Calculated properties

| Formula | Space group | Case | Theory | Remark | Result |
|---|---|---|---|---|---|
| gaseous Ni(CO)⁻ | - | doublet, anion of: carbonylnickel | ωB97X-D3(BJ) | - | ω_1 (harmonic, 4 modes in ascending order) 299 cm⁻¹; ω_2 (harmonic, 4 modes in ascending order) 302 cm⁻¹; ω_3 (harmonic, 4 modes in ascending order) 597 cm⁻¹; ω_4 (harmonic, 4 modes in ascending order) 1984 cm⁻¹ |
| hydroxylated α-cristobalite SiO2(101) (single silanols, 4.9 OH/nm²) | - | band of the bend of OH bonded to Hf and Si (one mode per cell) at the reacting site after the step Hf-O-H* + HfCl4 → Hf-O-HfCl3* + HCl (earlier: HfCl4 binds at O-H and loses Cl as HCl, then H2O replaces the grafted group's Cl with OH, releasing HCl (three times)), in-plane cell area of 1.6 nm² | DFT (PBEsol) | such values missed their lab check in r2SCAN+rVV10; the product may have lower forms | harmonic vibrational wavenumber ν̃ 1057 cm⁻¹ |
| m-zirconium oxide | - | N interstitial, charge +2, C1 symmetry, local vibrational mode: the highest of 2 | r2SCAN meta-GGA | its lab check passed, but had no case like this | ω_harm 1102 cm⁻¹; harmonic LVM frequency (defect nitrogen as ¹⁵N instead of ¹⁴N) 1079 cm⁻¹ |
| diamond cubic Si | Fd-3m | interstitial H next to interstitial N, charge 0, C1 symmetry, local vibrational mode: the 3rd highest of 4 | r2SCAN meta-GGA | the structure may be metastable in r2SCAN | ω_harm 1067 cm⁻¹; harmonic frequency calculated in the 64-atom host supercell with one k-point 1072 cm⁻¹; harmonic LVM frequency (defect nitrogen as ¹⁵N instead of ¹⁴N) 1041 cm⁻¹ |
| ordered Hf0.5Zr0.5O2 | Pc | H–vacancy complex (H_{i}–V_{Zr}), polar orthorhombic phase, Hf and Zr in alternate (001) planes, charge -1, C1 symmetry, local vibrational mode: the 3rd highest of 3, mainly a stretch of O-O | RPBE at r2SCAN's lattice | its lab check passed, but had no case like this | ω_harm 821 cm⁻¹ |
| β-trisilicon tetranitride | - | Mg–Hf complex (Mg_{Si}–Hf_{Si}), charge 0, C1 symmetry, local vibrational mode: the 3rd highest of 4, mostly of atoms other than the defect's Mg, in a phonon gap | r2SCAN meta-GGA | its lab check passed, but had no case like this | ω_harm 789 cm⁻¹; harmonic vibrational wavenumber after ²⁴Mg → ²⁶Mg substitution of the defect Mg atom 787 cm⁻¹; ν̃_harm (¹⁴N → ¹⁵N at an N 1.92 Å from the defect Mg) 771 cm⁻¹ |
| gallium(III) nitride | - | Si at the N position, charge -1, C3v symmetry, local vibrational mode: the highest of 2, 2-fold degenerate, in a phonon gap | r2SCAN meta-GGA | its lab check passed, but had no case like this | ω_harm 517 cm⁻¹; harmonic vibrational wavenumber (fewer displacements, as in the comparison of functionals) 520 cm⁻¹; harmonic LVM frequency ω with ³⁰Si instead of ²⁸Si as the defect Si atom 506 cm⁻¹ |
| A-lanthanum(III) oxide | - | H interstitial, charge +1, Cs symmetry, local vibrational mode: the highest of 3, mainly a stretch of O-H | r2SCAN meta-GGA | the structure may be metastable in r2SCAN; rough, as the stretch pulls hard on its neighbours | ω_harm 3512 cm⁻¹; harmonic wavenumber with deuterium substituted for the hydrogen atom of the defect 2560 cm⁻¹; harmonic frequency ω with an O atom 0.97 Å away from the defect's H labeled as ¹⁸O instead of ¹⁶O 3500 cm⁻¹ |
| diamond(100)-(2×1), with one H on each dimer atom | - | band of the bend of CH bonded to three C (the lower in wavenumber of 2 such; 8 modes per cell), 1.0 nm² cell | DFT (PBEsol) | less sure, as it couples to atoms that were held | intensity-weighted average harmonic wavenumber 1111 cm⁻¹ |
| sapphire (aluminium oxide) | - | H–H complex (H_{i}–H_{i}), charge 0, Ci symmetry, local vibrational mode: the 5th highest of 5, mainly a rattling of the whole H2 molecule | r2SCAN meta-GGA | - | ω_harm 1142 cm⁻¹ |
| amorphous HfO2 with 6.7 F atoms/nm² | - | band of the antisymmetric Hf-F stretch of F bonded to two Hf (mixed with the skeletal bend at Hf bonded to five F and O; one mode per cell), in-plane cell area of 1.2 nm² | rev-vdW-DF2 | such values missed their lab check in r2SCAN+rVV10; one small patch, and a learned potential made the glass | harmonic vibrational wavenumber ν̃ 375 cm⁻¹ |
| 4H-SiC | P63mc | Ti on Si's site next to interstitial N, 4H polytype, charge -1, Cs symmetry, local vibrational mode: the 3rd highest of 4, mostly of atoms other than the defect's N | RPBE at r2SCAN's lattice | - | ω_harm 999 cm⁻¹ |
| gallium(III) arsenide | - | H–Si complex (H_{i}–Si_{As}), charge 0, nearly C3v symmetry, local vibrational mode: the highest of 6, mainly a stretch of Si-H | PBEsol at r2SCAN's lattice | rough, as the stretch pulls hard on its neighbours | harmonic frequency calculated in the 64-atom host supercell with one k-point 2016 cm⁻¹ |
| gaseous LuF3 | - | name: lutetium trifluoride | ωB97X-D3(BJ) | - | ω_1 (harmonic, 6 modes in ascending order) 38 cm⁻¹; ω_2 (harmonic, 6 modes in ascending order) 140 cm⁻¹; ω_3 (harmonic, 6 modes in ascending order) 143 cm⁻¹; ω_4 (harmonic, 6 modes in ascending order) 574 cm⁻¹; ω_5 (harmonic, 6 modes in ascending order) 575 cm⁻¹; ω_6 (harmonic, 6 modes in ascending order) 588 cm⁻¹ |
| gaseous GeH2I⁺ | - | singlet, cation of: iodogermyl radical | ωB97X-D3(BJ) | - | ω_1 (harmonic, 6 modes in ascending order) 328 cm⁻¹; ω_2 (harmonic, 6 modes in ascending order) 518 cm⁻¹; ω_3 (harmonic, 6 modes in ascending order) 623 cm⁻¹; ω_4 (harmonic, 6 modes in ascending order) 847 cm⁻¹; ω_5 (harmonic, 6 modes in ascending order) 2246 cm⁻¹; ω_6 (harmonic, 6 modes in ascending order) 2284 cm⁻¹ |
| AlN(0001) with NH3 on one quarter of the topmost Al atoms and NH2 on all the others | - | band of the scissor of NH2 bonded to Al (the lower in wavenumber of 2 such; 6 modes per cell), in-plane cell area of 1.0 nm² | DFT (PBEsol) | the slab has an unscreened polarization field | intensity-weighted average harmonic wavenumber 1427 cm⁻¹ |